Computed values

r2SCAN+rVV10 run on tetragonal yttrium phosphate finished: total magnetic moment per atom = 0.0 Bohr magnetons per atom
DFT (r2SCAN) run on monoclinic Mo2Ti2C3 in C2/m finished: total magnetic moment per atom = 0.0 Bohr magnetons per atom
r2SCANh run on trigonal ZrSeS in P3m1 finished: total magnetic moment per atom = 0.0 Bohr magnetons per atom
DFT (r2SCAN) run on monoclinic Ti2GeWN6 in Pc finished: total magnetic moment per atom = 0.0 Bohr magnetons per atom
r2SCAN+rVV10 run on Hf2S5 in P21/m finished: total magnetic moment per atom = 0.0 Bohr magnetons per atom
r2SCAN+rVV10 run on PdCu2Bi in P3 finished: total magnetic moment per atom = 0.0 Bohr magnetons per atom
r2SCAN+rVV10 run on rhombohedral MgC in R-3m finished: total magnetic moment per atom = 0.0 Bohr magnetons per atom
DFT (r2SCAN) run on triclinic Co2MnO6H in P1 (remark: the magnetic order is undecided) finished: total magnetic moment per atom = 0.2 Bohr magnetons per atom
DFT (r2SCAN) run on NiInC in I4/mmm finished: total magnetic moment per atom = 0.0 Bohr magnetons per atom
DFT (r2SCAN) run on K2Ba3Nb2Re2O13 in C2/m finished: total magnetic moment per atom = 0.0 Bohr magnetons per atom
r2SCAN+U+rVV10 run on hexagonal MnF3 (manganese(III) fluoride) in P6/m finished: total magnetic moment per atom = 1.0 Bohr magnetons per atom
DFT (r2SCAN) run on monoclinic Cr2La2B3 in Cm finished: total magnetic moment per atom = 0.0 Bohr magnetons per atom
DFT (r2SCAN) run on tetragonal VPd2LaO6 in P42/nbc finished: total magnetic moment per atom = 0.0 Bohr magnetons per atom
DFT (r2SCAN) run on P2O5 in Fdd2 finished: total magnetic moment per atom = 0.0 Bohr magnetons per atom
r2SCAN+U+rVV10 run on monoclinic MoV2O7 in P21/c finished: total magnetic moment per atom = 0.2 Bohr magnetons per atom
DFT (r2SCAN) run on Ca3AgO4 in Pm-3m finished: total magnetic moment per atom = 0.0 Bohr magnetons per atom
DFT (r2SCAN) run on trigonal In2ScN3 in P-3m1 finished: total magnetic moment per atom = 0.0 Bohr magnetons per atom
DFT (r2SCAN) run on orthorhombic AlMo2TaB4 in Pmmm finished: total magnetic moment per atom = 0.0 Bohr magnetons per atom
r2SCAN+rVV10 run on orthorhombic SiOF2 in Pnma finished: total magnetic moment per atom = 0.0 Bohr magnetons per atom
DFT (r2SCAN) run on tetragonal NiNb3Si2 in I4/mcm finished: total magnetic moment per atom = 0.0 Bohr magnetons per atom
DFT (r2SCAN) run on orthorhombic PtCo7 in Fmm2 finished: total magnetic moment per atom = 1.6 Bohr magnetons per atom
r2SCAN+rVV10 run on trigonal Eu2Cs3F9 in P-3m1 (remark: the magnetic order is undecided) finished: total magnetic moment per atom = 0.9 Bohr magnetons per atom
r2SCAN+U+rVV10 run on orthorhombic AlIn4Fe6MnO18 in Amm2 finished: total magnetic moment per atom = 0.2 Bohr magnetons per atom
DFT (r2SCAN) run on rhombohedral AlCoO3 in R3c finished: total magnetic moment per atom = 0.0 Bohr magnetons per atom
DFT (r2SCAN) run on tetragonal GaSr3O2 in I4mm finished: total magnetic moment per atom = 0.0 Bohr magnetons per atom
r2SCAN+U run on tetragonal GeVO4 in P-421m finished: total magnetic moment per atom = 0.0 Bohr magnetons per atom
r2SCAN+rVV10 run on cristobalite-type phosphorus oxynitride in I212121 finished: total magnetic moment per atom = 0.0 Bohr magnetons per atom
DFT (r2SCAN) run on orthorhombic Ni3Ba3As4 in Imm2 finished: total magnetic moment per atom = 0.0 Bohr magnetons per atom
DFT (r2SCAN) run on monoclinic Ga2Ge7 in P21/m finished: total magnetic moment per atom = 0.0 Bohr magnetons per atom
r2SCAN+rVV10 run on monoclinic Y6CN2 in C2/m finished: total magnetic moment per atom = 0.0 Bohr magnetons per atom
DFT (r2SCAN) run on cubic RuCr3N in Pm-3m finished: total magnetic moment per atom = 0.0 Bohr magnetons per atom
r2SCAN+U+rVV10 run on monoclinic CuO (cupric oxide) in C2/c finished: total magnetic moment per atom = 0.0 Bohr magnetons per atom